First-principles data

| Compound | Symmetry | System | Method | Remark | Result |
|---|---|---|---|---|---|
| Ga6NP4As | P3m1 | at 10 GPa | GGA-PBEsol | - | V/N 17.3 A^3/atom |
| PtCo2Pd | P3m1 | - | HSEsol | - | net magnetization 1.15 μ_B/atom |
| La2Zn5Al3 | P-4m2 | at 4.5 GPa | r²SCAN | doubtful | density of electronic states g(E) within roughly 0.2 eV on either side of the Fermi level 0.360 states/eV per atom |
| ZnSnSe | R3m | - | GGA-PBEsol | - | mass per unit volume 5.364 g/cm^3; mean nearest-neighbour distance 2.582 Å; lattice constant a 3.654 Å; unit-cell parameter c 21.12 Å; mean Zn-site bond distance (CN = 8) 3.403 Å |
| CaPb4S5 | I4/m | - | SCAN | doubtful: it includes the strain energy of another functional's geometry | enthalpy of formation -0.96 eV/atom |
| Co2Pd3Fe | Pmm2 | -1.5% uniaxial strain along [001] | r²SCAN | - | density of electronic states g(E) within roughly 0.2 eV on either side of the Fermi level 0.787 states/eV per atom; spin polarization near the Fermi level -68.81 %; largest local magnetic moment (spin contribution) 3.242 Bohr magnetons |
| Co2Ni2Cu3 | Imm2 | -1.5% uniaxial strain along [001] | HSE | - | calculated electronic band gap 0.00 eV |
| 2H-LiTaSe2 | - | - | GW (G0W0@PBE) | - | calculated electronic band gap 0.97 eV |